We ran DFT (r2SCAN) on BaSbP2 (space group C2/m) and found that its average distance d_avg from P to the 2 nearest atoms is 2.378 Å.

We ran DFT (r2SCAN) on K4Si2As3P (space group Cm) and found that its average distance d_avg from P to the 2 nearest atoms is 2.266 Å and its average distance d_avg from As to the 2 nearest atoms is 2.383 Å.

When MgP4 (space group P2_1/c) is calculated with hybrid DFT (HSE06), the average distance d_avg from P to the 2 nearest atoms is 2.174 Å.

When Ga4B2N4AsP (space group Cm) is calculated with hybrid DFT (HSE06), the average distance d_avg from P to the 2 nearest atoms is 1.985 Å and the average distance d_avg from As to the 2 nearest atoms is 2.062 Å.

We ran DFT (r2SCAN) on SrP3 (space group C2/m) and found that its average distance d_avg from P to the 2 nearest atoms is 2.200 Å.